DFT results

- (111) surface of silicon with one H atop every top-layer Si atom, etch step (*Si)3SiH + H2O(g) → (*Si)2SiH(OH) + *SiH (H2O breaking the Si-Si back bond), surface unit cell of 1.15 nm²: r2SCAN+rVV10 ZPE correction to E_a (from the adsorbed state) -0.08 eV, ZPE correction to the transition-state energy (vs. separated reactants) -0.05 eV, zero-point vibrational energy correction to the adsorption energy before reaction 0.03 eV, ZPVE correction to ΔE_rxn (product relative to separated reactants) 0.02 eV